Computed values

With r²SCAN, we obtain for Sc2Nb3Si4 (Cmcm) a V/N of 16.5 Å³/atom.
With r²SCAN+U, we obtain for CaCo$_3$As$_8$O$_{16}$ (P-4b2, #117) a V/N of 15.1 Å³/atom.
With r²SCANh, we obtain for Mg$_7$Be$_8$Sn$_{16}$GeP$_{32}$ (P-4, #81) a V/N of 22.2 Å³/atom.
Calculations on Bi2(SO4)3 (C2/c) with r²SCAN yield a V/N of 14.3 Å³/atom.